DFT results

compound & system & functional & remark & shortest adsorbate–surface F–Si distance [angstrom] \\
\hline
atomic F adsorbed on Si(111), with one CH3 on each top Si atom & coverage 0.87 per nm² & r²SCAN+rVV10 & a bond of the surface opens & 1.67 \\